G0W0 from r²SCAN, before the exciton predicts that BiAlO3 [Cm] has a theoretical band gap by G0W0, before the exciton of 3.55 eV.

G0W0 from r²SCAN, before the exciton gives monoclinic RbAlS2 [C2/c, no. 15] a theoretical band gap by G0W0, before the exciton of 5.55 eV.

G0W0 from r²SCAN, before the exciton gives monoclinic KAl9O14 [P21/c, no. 14] a theoretical band gap by G0W0, before the exciton of 7.53 eV.

G0W0 from r²SCAN, before the exciton gives tetragonal Be(BF4)2 [I-42d, no. 122] a theoretical band gap by G0W0, before the exciton of 14.52 eV.